DFT results

KIn2ClBr2 (I4/mmm), Ca substituting for K, 1-in-5 replacement by r2SCAN → reflectance at 589 nm 14.29 %, refractive index at 589 nm 2.213, extinction coefficient at 589 nm 0.067, refractive index at 193 nm 1.496, extinction coefficient at 193 nm 1.159
Zr2TiO4 (Fmmm) by r2SCAN → reflectance at 589 nm 61.25 %, refractive index at 589 nm 2.427, refractive index at 193 nm 2.115, extinction coefficient at 193 nm 0.405
Ta6OsRu (P4/mmm) by PBEsol → reflectance at 589 nm 54.44 %, refractive index at 589 nm 3.209, refractive index at 193 nm 1.515
Li4Zn2SiGeS8 (C2) by r2SCAN → reflectance at 589 nm 15.81 %, refractive index at 589 nm 2.320, extinction coefficient at 589 nm 0.000, refractive index at 193 nm 2.412, extinction coefficient at 193 nm 1.655
LiNbO3-type MgTiO3, W substituting for Ti, 1-in-8 replacement by TPSS → reflectance at 589 nm 14.81 %, refractive index at 589 nm 2.251, extinction coefficient at 589 nm 0.001, refractive index at 193 nm 2.200, extinction coefficient at 193 nm 0.887
ScHf2B6 (P-31m) by OFR2 → reflectance at 589 nm 43.66 %, refractive index at 589 nm 3.889, extinction coefficient at 589 nm 1.927, refractive index at 193 nm 1.978, extinction coefficient at 193 nm 1.731
Pd3Al (P4/mbm) by TM → reflectance at 589 nm 62.68 %, refractive index at 589 nm 3.167, refractive index at 193 nm 1.424, extinction coefficient at 193 nm 1.469
Au12InSi (R-3) by PBEsol → reflectance at 589 nm 67.44 %, refractive index at 589 nm 1.457, extinction coefficient at 589 nm 3.445, refractive index at 193 nm 1.718, extinction coefficient at 193 nm 1.724
Ag2Au3Sn (C2) by PBEsol → reflectance at 589 nm 73.23 %, refractive index at 589 nm 1.600, extinction coefficient at 193 nm 1.652
Ti4CuNi7Al4 (P-43m) by PBEsol → reflectance at 589 nm 48.04 %, refractive index at 589 nm 3.559, extinction coefficient at 589 nm 2.571, refractive index at 193 nm 1.481, extinction coefficient at 193 nm 2.034
PtAg3 (Pm-3m), Lu substituting for Pt, 1-in-8 replacement by BEEF-vdW → reflectance at 589 nm 65.54 %, refractive index at 589 nm 1.769, extinction coefficient at 589 nm 3.587, refractive index at 193 nm 1.147, extinction coefficient at 193 nm 1.390
Mg3Tl4Al2 (C2/m) by PBEsol → reflectance at 589 nm 84.41 %, refractive index at 589 nm 1.428, extinction coefficient at 589 nm 5.545, refractive index at 193 nm 0.191, extinction coefficient at 193 nm 1.692